r2SCAN+rVV10 gives a freestanding HfO2 membrane with (110) faces and 8 cation layers, derived from the monoclinic P21/c polymorph (lateral cell dimensions optimized, as-cut areas used, no adsorbates) (remark: not checked against measurements) an avg. cation Bader charge, cation layer no. 1 from surface, avg. of both faces of 2.58 e, an avg. cation Bader charge, cation layer no. 2 from surface, avg. of both faces of 2.64 e, an avg. cation Bader charge, cation layer no. 3 from surface, avg. of both faces of 2.65 e and an avg. cation Bader charge, cation layer no. 4 from surface, avg. of both faces of 2.65 e.